Simulation summary

| Formula | Symmetry | System | Functional | Remark | Result |
|---|---|---|---|---|---|
| amorphous In-Ga mixed oxide with a molar In-to-Ga ratio of 1:1 | - | O atom (bonded to 1 In and 2 Ga; 3.20 Å from the defect) at an O vacancy (charge +2; the missing O was bonded to 2 In and 1 Ga; nearest metals In at 2.3 Å, In at 2.4 Å, Ga at 3.3 Å, In at 3.4 Å and In at 3.6 Å) | r2SCAN | such values missed their lab check; a learned potential made the glass | nuclear quadrupole coupling constant C_Q of ¹⁷O 4.41 MHz; asymmetry ηQ of the quadrupole coupling tensor 0.29 |
| bare monoclinic-phase HfO2 (001) substrate | - | surface Hf atom (bonded to 5 O, and to O of the adsorbate; 0.8 Å below the adsorbate-free surface's top heavy atom; one of 2 alike) beside intact adsorbed Si(OEt)4, surface coverage 0.95 nm⁻² | PBEsol ΔSCF on r2SCAN+rVV10 geometries | its lab check passed, but had no case like this; the surface is metastable, as it has a lower form; partly dissociated, with a bond stretched by over 18%; its calibration, in a metal, may not carry over; at best metastable, as a reacted form is lower; less sure for a transition metal in a compound | Hf 4f7/2 binding energy (referenced to the vacuum level of the adsorbate-free surface, calibrated to one measured line) 21.78 eV |
| amorphous InGaZnO4 | - | O atom (of those within 4 Å) whose 1s level changes most at an O vacancy (charge +2) | r2SCAN | such values missed their lab check; a learned potential made the glass; some sites include a lasting rearrangement of the glass | size of the quadrupole coupling C_Q of ¹⁷O, mean over the 11 sites where it's bonded to 1 In, 1 Ga and 2 Zn 2.52 MHz |
| bare GaAs(110) surface | - | surface Ga atom (bonded to 3 As, and to Cl of the adsorbate; 0.4 Å below the adsorbate-free surface's top heavy atom) beside intact adsorbed AlMe2Cl, surface coverage 0.74 nm⁻² | HSE06 ΔSCF on r2SCAN+rVV10 geometries | its lab check passed, but had no case like this | gallium 2p3/2 core-electron binding energy shift (ΔCEBE) from the same level in the substrate 0.14 eV |
| free-standing Hf0.5Zr0.5O2 slab (parent phase: monoclinic P21/c, orientation: (001), cation layers: 6) | - | Hf and Zr in alternate planes, 2×1 cell, bare, doped with 1 N for O and 1 F for O per 53 Å² cell, dopants in the second cation layer at the face with the lower vacuum level before doping | r2SCAN on r2SCAN+rVV10 geometries | not checked against measurements | N substitution energy, HF and NH3 consumed and H2O produced 1.838 eV per N; dopant-induced change in the vacuum energy difference across the slab (surface with higher E_vac before doping minus the opposite surface) 0.39 eV |
| a single Ti adatom on Rh(100) | - | - | r2SCAN+rVV10 | this method missed its lab check on barriers; the program warned about an electronic state | hopping diffusion barrier E_hop along the lowest-barrier direction 0.715 eV; energy barrier for the exchange mechanism with a surface atom 1.261 eV |
| clean GaN (10-10) | - | reaction PH3(g) → PH2* + H* (dissociative adsorption; PH2 goes to the Ga atom and H to the N atom) at two top atoms that face each other across a trough (bare Ga and bare N), surface cell area 1.32 nm² | transition-state theory on rev-vdW-DF2//r2SCAN+rVV10 | r2SCAN+rVV10 missed its lab check on barriers | log10(k/s⁻¹) from the adsorbed state at 700 °C 12.0; log10(k/s⁻¹) from the adsorbed state at 900 °C 12.1; log10(k/s⁻¹) from the adsorbed state at 1100 °C 12.3 |
| 4H-SiC | P63mc | Mg on Si's site next to interstitial O, 4H polytype, charge -1, spin 1/2, on the quasi-cubic site of Si, about Cs symmetry, nucleus: Mg with 1 O at 1.94 Å and 4 C at 2.05 to 2.34 Å, part of the defect, 2.34 Å from the atom with the most spin | PBEsol on HSE06 geometries | - | ²⁵Mg nuclear quadrupole coupling constant 17.9 MHz; ∫(ρ↑ − ρ↓) dV over the atom's Voronoi cell 0.022 electrons |